Crystal & Symmetry & System & Method & Remark & Result & experiment \\
\hline
AlB2-type zirconium diboride & - & +1% biaxial strain in (10$\bar{1}$0), no Poisson relaxation & MS1 & - & D(E) averaged from about 0.2 eV below to about 0.2 eV above E$_F$ 0.102 states/eV per atom; strain-induced change in total energy 3.733 meV atom⁻¹; mean in-plane stress σ$_∥$ (positive = tensile) 5.978 GPa & - \\
Cu$_2$Ir$_2$Pt & C2/m & - & mBEEF & - & D(E) averaged from about 0.2 eV below to about 0.2 eV above E$_F$ 0.664 states/eV per atom & - \\
NiRu$_5$ & P$\bar{6}$m2 & constrained to the Ru$_5$Pt lattice & OFR2 & - & D(E) averaged from about 0.2 eV below to about 0.2 eV above E$_F$ 1.065 states/eV per atom & - \\
Al$_2$TaZn & P4/mmm & - & WC & - & D(E) averaged from about 0.2 eV below to about 0.2 eV above E$_F$ 0.443 states/eV per atom; Fermi-surface average of v$_F$ 6.146 10⁵ m/s & - \\
AgCoP & P4/nmm & - & GGA-PBEsol & - & D(E) averaged from about 0.2 eV below to about 0.2 eV above E$_F$ 0.783 states/eV per atom; spin polarization around the Fermi energy 17.03 %; largest local magnetic moment (spin contribution) 0.415 μ_B & - \\
SrZn2Ag3 & P6/mmm & - & WC & - & D(E) averaged from about 0.2 eV below to about 0.2 eV above E$_F$ 0.296 states/eV per atom & - \\
V4C3 & Cmmm & - & GGA-PBEsol & - & D(E) averaged from about 0.2 eV below to about 0.2 eV above E$_F$ 0.581 states/eV per atom; VRH shear modulus G 173.8 GPa; aggregate Young's modulus Y (VRH) 426.9 GPa; VRH Poisson's ratio 0.228; polycrystalline longitudinal elastic wave velocity v$_l$ 9.159 km s⁻¹; transverse wave speed c$_T$ in a polycrystalline solid 5.438 km s⁻¹ & - \\
AlMo$_2$Ru$_3$ & P4/mmm & - & rev-vdW-DF2 & - & D(E) averaged from about 0.2 eV below to about 0.2 eV above E$_F$ 0.915 states/eV per atom & - \\
Al$_2$CaGa$_4$ & I4/mmm & - & r²SCAN & - & D(E) averaged from about 0.2 eV below to about 0.2 eV above E$_F$ 0.375 states/eV per atom & - \\
MgPtScZn & F$\bar{4}$3m & - & HISS & - & D(E) averaged from about 0.2 eV below to about 0.2 eV above E$_F$ 0.422 states/eV per atom; Fermi-surface average of v$_F$ 8.032 10⁵ m/s; VRH shear modulus G 45.55 GPa; aggregate Young's modulus Y (VRH) 119.1 GPa; elastic constant C$_{11}$ 134.8 GPa; elastic constant C$_{12}$ 87.53 GPa & - \\
IrTi$_5$ & Cmmm & - & SOGGA & - & D(E) averaged from about 0.2 eV below to about 0.2 eV above E$_F$ 1.342 states/eV per atom & - \\
MnCo2Sn & Fm-3m & -3% biaxial strain in the (001) plane & r²SCAN & - & D(E) averaged from about 0.2 eV below to about 0.2 eV above E$_F$ 0.395 states/eV per atom; Fermi-surface average of v$_F$ 5.117 10⁵ m/s; spin polarization around the Fermi energy 29.12 %; largest local magnetic moment (spin contribution) 3.413 μ_B; strain-induced change in total energy 17.76 meV atom⁻¹; mean in-plane stress σ$_∥$ (positive = tensile) -7.399 GPa & unstrained MnCo2Sn (L2_1, Fm-3m): ordered moment = 3.6 μB (for Mn) \\
Y2AuPd & Fm-3m & on the lattice of Y2RhPd & MS2 & - & D(E) averaged from about 0.2 eV below to about 0.2 eV above E$_F$ 0.655 states/eV per atom; Fermi-surface average of v$_F$ 5.755 10⁵ m/s & - \\
AuHf$_3$Pt$_2$ & P4/mmm & - & GGA-PBEsol & - & D(E) averaged from about 0.2 eV below to about 0.2 eV above E$_F$ 0.817 states/eV per atom & - \\
Se$_4$Sn$_3$Te$_2$ & P$\bar{3}$m1 & ε_[11$\bar{2}$0] = +0.8%, uniaxial & r2SCAN+D3(BJ) & - & D(E) averaged from about 0.2 eV below to about 0.2 eV above E$_F$ 0.145 states/eV per atom; strain-induced change in total energy 0.344 meV atom⁻¹; σ$_{uniaxial}$ (tensile > 0) 0.522 GPa & - \\
AuLa$_2$Si$_2$Zn & P$\bar{6}$m2 & - & r²SCAN & - & D(E) averaged from about 0.2 eV below to about 0.2 eV above E$_F$ 0.754 states/eV per atom; direction-averaged Drude plasma frequency 2.951 eV; ω$_p$ (basal plane) 3.528 eV; ρ$_{0λ}$ averaged over transport directions 19.23 10⁻¹⁶ Ω m²; product of resistivity and electron mean free path in the ab plane 13.71 10⁻¹⁶ Ω m²; ρλ product along [001] 99.27 10⁻¹⁶ Ω m² & - \\
MgAgSe2O6 & C2/m & +1.2% uniaxial strain along [100] & r2SCAN-L & - & D(E) averaged from about 0.2 eV below to about 0.2 eV above E$_F$ 0.259 states/eV per atom; strain-induced change in total energy -0.003 meV atom⁻¹; σ$_{uniaxial}$ (tensile > 0) 0.360 GPa & - \\
NbPd$_6$Sb & P4/mmm & - & r2SCAN+SOC & - & D(E) averaged from about 0.2 eV below to about 0.2 eV above E$_F$ 0.554 states/eV per atom & - \\
Co$_3$TaTi$_4$ & P4/mmm & - & optB86b-vdW & - & D(E) averaged from about 0.2 eV below to about 0.2 eV above E$_F$ 1.056 states/eV per atom & - \\
SeTa$_2$ & P4/nmm & ε_[100] = +1.6%, uniaxial & r2SCAN+D3(BJ) & - & D(E) averaged from about 0.2 eV below to about 0.2 eV above E$_F$ 0.571 states/eV per atom; strain-induced change in total energy 2.866 meV atom⁻¹; σ$_{uniaxial}$ (tensile > 0) 3.055 GPa & - \\
HfRh2Zn & Pmmm & on the lattice of TaRh2Zn & r2SCAN+SOC & - & D(E) averaged from about 0.2 eV below to about 0.2 eV above E$_F$ 0.276 states/eV per atom; Fermi-surface average of v$_F$ 6.069 10⁵ m/s & - \\
LuOsSi$_3$ & I4mm & - & optPBE-vdW & - & D(E) averaged from about 0.2 eV below to about 0.2 eV above E$_F$ 0.376 states/eV per atom & - \\
La$_2$N$_2$Zn & I4/mmm & - & WC & - & D(E) averaged from about 0.2 eV below to about 0.2 eV above E$_F$ 0.374 states/eV per atom & - \\
Al$_3$Ru$_2$Zn & Cmmm & - & r2SCAN+SOC & - & D(E) averaged from about 0.2 eV below to about 0.2 eV above E$_F$ 0.326 states/eV per atom & - \\
Lu$_4$O & Pm$\bar{3}$m & - & r²SCAN & doubtful & D(E) averaged from about 0.2 eV below to about 0.2 eV above E$_F$ 1.255 states/eV per atom & - \\
CrMo$_4$Nb$_3$ & P4/mmm & constrained to the Nb$_3$TiMo$_4$ lattice & GGA-PBEsol & - & D(E) averaged from about 0.2 eV below to about 0.2 eV above E$_F$ 0.583 states/eV per atom & - \\
Al$_2$CuIr & Cmme & - & r²SCAN & - & D(E) averaged from about 0.2 eV below to about 0.2 eV above E$_F$ 0.072 states/eV per atom & - \\
InOY$_3$ & Pm$\bar{3}$m & constrained to the Y$_3$AlO lattice & MS2 & - & D(E) averaged from about 0.2 eV below to about 0.2 eV above E$_F$ 0.562 states/eV per atom & - \\
S$_2$Se$_4$Ti$_3$ & P3m1 & +1% (0001) biaxial strain & LDA (VWN) & - & D(E) averaged from about 0.2 eV below to about 0.2 eV above E$_F$ 0.296 states/eV per atom & - \\
BiGeV & I4mm & - & HSE & - & D(E) averaged from about 0.2 eV below to about 0.2 eV above E$_F$ 0.591 states/eV per atom; Fermi-surface average of v$_F$ 4.762 10⁵ m/s; VRH shear modulus G 43.56 GPa; aggregate Young's modulus Y (VRH) 111.1 GPa; elastic constant C$_{11}$ 184.6 GPa; elastic constant C$_{12}$ 97.49 GPa & - \\
Ni2InSn & P63/mmc & - & DFT-LDA & - & D(E) averaged from about 0.2 eV below to about 0.2 eV above E$_F$ 0.336 states/eV per atom & - \\
YSc3 & P63/mmc & - & AM05 & - & D(E) averaged from about 0.2 eV below to about 0.2 eV above E$_F$ 1.973 states/eV per atom & - \\